An O atom (bonded to 3 In and 1 Zn; 2.44 Å from the defect) at an O vacancy (charge 0; the missing O was bonded to 3 In and 1 Ga; nearest metals In at 1.6 Å, In at 2.2 Å, In at 2.5 Å, Ga at 2.6 Å and Zn at 3.4 Å) in reduced-density amorphous InGaZnO₄ (ρ = 4.75 g cm⁻³) was studied in r2SCAN (remark: not checked against measurements; a learned potential made the glass; with the core hole its sign may differ), where its initial-state O 1s binding-energy shift (relative to its element's mean in the defect-free film) equals 0.23 eV and its initial-state O 1s binding-energy shift (relative to the same atom without the defect) equals 0.23 eV. Within r2SCAN, an O atom (bonded to 1 In and 3 Zn; 3.41 Å from the defect) at an O vacancy (charge +2; the missing O was bonded to 2 In and 2 Zn; nearest metals Zn at 2.3 Å, In at 2.5 Å, In at 2.7 Å, Zn at 3.1 Å and Zn at 3.2 Å) in amorphous oxide of In and Zn in the atomic ratio 1:1 (remark: not checked against measurements; a learned potential made the glass; without the cell's charged background, about 0.2 eV higher per unit of positive charge; with the core hole its sign may differ) is found to have an initial-state O 1s binding-energy shift (relative to its element's mean in the defect-free film) of 0.08 eV and an initial-state O 1s binding-energy shift (relative to the same atom without the defect) of -0.18 eV. An O atom (bonded to 1 In and 2 Ga; 2.69 Å from the defect) at an O vacancy (charge +2; the missing O was bonded to 2 Ga and 1 Zn; nearest metals Ga at 1.7 Å, Zn at 1.9 Å, Ga at 1.9 Å, Zn at 3.3 Å and In at 3.3 Å) in amorphous phase of In-Ga-Zn-O with 1:1:2 cation stoichiometry was studied in r2SCAN (remark: not checked against measurements; a learned potential made the glass; the structure isn't a minimum in HSE06; includes a lasting rearrangement of the glass; without the cell's charged background, about 0.2 eV higher per unit of positive charge; with the core hole its sign may differ), where its initial-state O 1s binding-energy shift (relative to its element's mean in the defect-free film) equals 0.12 eV and its initial-state O 1s binding-energy shift (relative to the same atom without the defect) equals 0.20 eV. An O atom (bonded to 2 In and 2 Zn; 2.43 Å from the defect) at an O vacancy (charge +2; the missing O was bonded to 2 In and 2 Zn; nearest metals In at 2.2 Å, Zn at 2.2 Å, Zn at 2.2 Å, In at 2.3 Å and Zn at 3.6 Å) in amorphous phase of In-Ga-Zn-O with 5:1:6 cation stoichiometry was studied in r2SCAN (remark: not checked against measurements; a learned potential made the glass; includes a lasting rearrangement of the glass; without the cell's charged background, about 0.2 eV higher per unit of positive charge; with the core hole its sign may differ), where its initial-state O 1s binding-energy shift (relative to its element's mean in the defect-free film) equals 0.40 eV and its initial-state O 1s binding-energy shift (relative to the same atom without the defect) equals 0.52 eV. An O atom (bonded to 2 In, 1 Ga and 1 Zn; 3.26 Å from the defect) at an O vacancy holding two H (charge +2; as one H on metal and a hydroxyl; the missing O was bonded to 1 In, 1 Ga and 1 Zn; nearest metals Ga at 1.8 Å, Zn at 2.1 Å, In at 2.1 Å, Ga at 3.0 Å and Zn at 3.6 Å) in amorphous phase of In-Ga-Zn-O with 2:1:1 cation stoichiometry was studied in r2SCAN (remark: not checked against measurements; a learned potential made the glass; includes a lasting rearrangement of the glass; without the cell's charged background, about 0.2 eV higher per unit of positive charge; with the core hole its sign may differ), where its initial-state O 1s binding-energy shift (relative to its element's mean in the defect-free film) equals 0.10 eV and its initial-state O 1s binding-energy shift (relative to the same atom without the defect) equals -0.10 eV.